Pb₃BaO₄ (P-62c, hexagonal) / r2SCAN / directionally averaged hole effective mass (harmonic mean): 0.969 m₀ / shear modulus (VRH average): 18.10 GPa / VRH-averaged elastic modulus E: 45.91 GPa / elastic stiffness coefficient c11: 43.68 GPa / elastic stiffness coefficient c12: 25.79 GPa
Cu₂Ni₂CoRh (Cm, monoclinic) / r2SCAN (remark: doubtful) / heat of formation: 0.07 eV per atom
AgCuIr₈ (P4/m, tetragonal) / r2SCAN / mass density: 19.97 g/cm3 / mean nearest-neighbor separation: 2.659 angstrom / cell parameter a: 6.081 angstrom / c: 3.842 angstrom / ⟨dNN⟩ (Ir site, 12-fold coordination): 2.718 angstrom
bismuth selenide bromide (P6₃mc, hexagonal) / r2SCAN+D4 / theoretical energy band gap: 1.61 eV [expt.: BiSeBr (Pnma): optical gap 1.54 eV (light polarised E perpendicular to c)]
RbFeI3 (P63/mmc), spins 90° spiral / PBEsol / magnetization M: 0.00 μB/atom
Pd₅Co (Cmmm, orthorhombic) / r2SCAN / cell parameter a: 3.850 angstrom / lattice parameter b: 11.63 angstrom / c: 3.880 angstrom / mass density: 11.30 g/cm3 / mean nearest-neighbor separation: 2.699 angstrom / shortest Co–neighbor distance in the first coordination shell: 2.692 angstrom
Pb₃PdSr (I4mm, tetragonal), on the lattice of SrPdSn3 / WC (remark: doubtful) / mean density of states in a window of roughly ±0.2 eV centred on EF: 0.323 states/eV per atom
TlCuO2 (P63/mmc), -1.5% biaxial strain in the (0001) plane / PBEsol / average volume per atom: 15.0 Å³/atom
MoSi2-type PdTi₂ (I4/mmm, tetragonal), +1% uniaxial strain along [001] / r2SCAN / cell parameter a: 3.092 angstrom / c: 10.05 angstrom / mass density: 6.992 g/cm3 / mean nearest-neighbor separation: 2.738 angstrom / shortest Pd–neighbor distance in the first coordination shell: 2.738 angstrom / distance from palladium to the furthest atom in its first coordination sphere: 2.738 angstrom [expt.: unstrained PdTi2 (MoSi2 type, I4/mmm): a = 3.095 Å]
ZnPbO3 (R-3) / r2SCAN / average volume per atom: 12.3 Å³/atom
Zr2HfCu3 (P4/mmm) / LDA / mean density of states in a window of roughly ±0.2 eV centred on EF: 1.350 states/eV per atom
Sc3CuPd (P2/m) / PET-OMat-S (machine-learned potential) / shear modulus (VRH average): 27.04 GPa / VRH-averaged elastic modulus E: 72.52 GPa / Poisson's ratio (Voigt–Reuss–Hill average): 0.341 / longitudinal wave velocity of the polycrystalline aggregate: 4.759 km/s / vt (polycrystal): 2.337 km/s / θD^el: 285.7 K
strontium manganese trioxide (R-3c, rhombohedral) / HSE06 (remark: not the ground state) / heat of formation: -2.24 eV per atom
NiZnC4N4 (P42/mcm), at 3 GPa / PET-OMat-S (machine-learned potential) (remark: doubtful: it relaxed to a cell whose proportions differ from the given one's by over 8%) / average volume per atom: 15.9 Å³/atom
gamma-TiAl (P4/mmm) / PBEsol+DMFT / maximum dynamically screened moment of a d shell in the paramagnetic state: 0.309 μB / max. d-shell μ_inst: 1.660 μB / quasiparticle mass enhancement: 1.301
Ca₃SrSiGe (Pm, monoclinic) / MACE-MPA-0+D3(BJ) (machine-learned potential) / average volume per atom: 27.7 Å³/atom